In<sub>2</sub>Sc<sub>6</sub>CN in P4/mmm, no. 123, superlattice, 2/2 stacking by DFT-r2SCAN => V/N 18 Å³ per atom
RuIrNi4Al2C in P4/mmm, 2 + 2 superlattice by DFT-PBEsol => V/N 12 Å³ per atom
GaInHf<sub>4</sub>C<sub>2</sub> in P-3m1, no. 164, superlattice, 3/3 stacking by PET-MAD-S 1.6 (machine-learned potential) => V/N 17 Å³ per atom
CdZnY<sub>6</sub>N<sub>2</sub> in P4/mmm, no. 123, superlattice, 1/1 stacking by PET-OMat-S (machine-learned potential) => V/N 22 Å³ per atom
CoOs<sub>3</sub>Sc<sub>2</sub> in R-3m, no. 166 by MACE-MPA-0 (machine-learned potential) => V/N 16 Å³ per atom
SnAg<sub>4</sub>Sc in F-43m, no. 216 by DFT-PBEsol => V/N 19 Å³ per atom
CuAgSc2S4 in P2221, 2 + 2 superlattice by DFT-HSE06 => V/N 23 Å³ per atom
GaIrSi in P2/m, no. 10, superlattice, 1/1 stacking by PET-OMAD-S (machine-learned potential) => V/N 15 Å³ per atom
Al<sub>2</sub>Ni<sub>3</sub>Co in Cm, no. 8 by DFT-PBEsol => V/N 11 Å³ per atom
Al<sub>4</sub>Pt<sub>3</sub>Ni<sub>3</sub>Co<sub>2</sub> in Pm, no. 6, superlattice, 1/1 stacking by EAM (force field) (remark: doubtful: it relaxed to a cell whose proportions differ from the given one's by over 8%) => V/N 13 Å³ per atom
In<sub>2</sub>S in R-3m, no. 166 by DFT-r2SCAN => V/N 25 Å³ per atom
HgCdTe<sub>2</sub> in P3m1, no. 156, superlattice, 2/2 stacking by PET-OMat-S+D3(BJ) (machine-learned potential) => V/N 35 Å³ per atom